Computed values

According to ωB97M-V//ωB97X-D3(BJ), gaseous Ru(NH2NH)Cl3 has an energy of the singlet relative to the triplet of 3.4 kJ/mol and an energy of the quintet relative to the triplet of 33.6 kJ/mol.